{"compound": "reaction Si(OH)3-SiH2F + F⁻ (Si-Si cleavage, aqueous, Si cluster model)", "system": "3 additional explicit water molecules, 1 M etchant, associative mechanism", "method": "PBE0-D3(BJ)/SMD//B3LYP-D4", "remark": "this method missed its lab check", "Gibbs energy of the reactant complex relative to the separated reactants (25 °C) [kJ/mol]": 7.9, "Gibbs energy of the first transition state relative to the separated reactants (Si-F forms, 25 °C) [kJ/mol]": 35.2, "Gibbs energy of the intermediate relative to the separated reactants (adduct, 25 °C) [kJ/mol]": 22.0, "Gibbs energy of the second transition state relative to the separated reactants (Si-Si breaks and H transfer, 25 °C) [kJ/mol]": 51.8, "Gibbs energy of the product complex relative to the separated reactants (25 °C) [kJ/mol]": -79.8}